Computed values

Formula; Symmetry; Theory; Remark; Result
NaIrS2; P3m1; DFT (PBEsol); doubtful: the cell is unstable against strain in DFT; "elastic constant C11 157.5 GPa; elastic constant C12 59.91 GPa; elastic constant C13 46.60 GPa; elastic constant C33 97.86 GPa; elastic constant C44 -13.48 GPa"
LaSi6Y2; R-3m; PET-OMat-S (machine-learned potential); -; volume 20.0 Å³/atom
SiVW; I4mm; HSE06 hybrid DFT; -; volume 13.7 Å³/atom
AlSnTi2; I-4m2; rSCAN; -; "density of states within about 0.2 eV of the Fermi level 0.617 states/eV per atom; mean Fermi velocity 3.570 10⁵ m/s"